PtTe, film with its surfaces parallel to the (101) planes, approx. thickness 14 Å, O instead of the outermost Te | HSE06 | computed minimum direct band gap: 1.133 eV
Fe5Si in Cmmm | HSEsol | electronic density of states near the Fermi level (within about 0.2 eV): 0.362 states/eV per atom | spin polarization near EF: -36.16 % | max. atomic spin moment ms: 2.889 μ_B
SrCuSn2, film with its surfaces parallel to the (001) planes, approx. thickness 9 Å, Ge instead of the outermost Sn | HSE06 | electronic density of states near the Fermi level (within about 0.2 eV): 0.387 states/eV per atom
Sr2AlGeAs in P21/m | PET-OMAD-S (machine-learned potential) | E_f: -0.69 eV per atom
ZrNbTi6Si8 in P2/m, neutral titanium vacancy defect (site 3 of 4), vs. pure elements, 32 atoms/cell | PET-OMat-S (machine-learned potential) | defect formation energy: 1.93 eV
La2Zn4GaAl3 in P-4m2, neutral Zn-on-La antisite, 30-atom cell | r2SCAN+SOC | electronic density of states near the Fermi level (within about 0.4 eV): 0.308 states/eV per atom
(110) Zr2Cu surface in I4/mmm, film 6.8 angstroms in thickness | r2SCAN | surface energy per unit area: 1.84 J m⁻²
W2TiMoTe8 in P-6m2, neutral W vacancy, 36-atom cell, from the pure elements | BEEF-vdW (remark: doubtful: it includes the strain energy of another functional's geometry) | defect formation energy: 2.73 eV